Simulation summary

orthorhombic MoN (molybdenum mononitride) (Pnma, No. 62), Cl interstitial, alternative low-energy site, Cl kicks out a host N atom and occupies its site, coordinated by 6 Mo and 8 N, 0.10 Å from the nearest ideal N position, with host N displaced off-lattice
functional: r²SCAN
lowest of the three local vibrational mode energies of Cl (host atoms fixed): 41 meV
second-lowest of the three local vibrational mode energies of Cl (host atoms fixed): 48 meV
highest Cl vibrational frequency ħω in the rigid-lattice approximation: 49 meV